Simulation summary

Crystal & Space group & Theory & Near-Fermi-level density of states (DOS, window half-width ≈ 0.4 eV) [states/eV per atom] & Spin polarization ratio near the Fermi energy [%] & Maximum local spin moment [μB] \\
\hline
orthorhombic Fe$_2$CoNi$_9$ intermetallic & Cmmm, orthorhombic & DFT (PBEsol) & 1.087 & -67.21 & 2.805 \\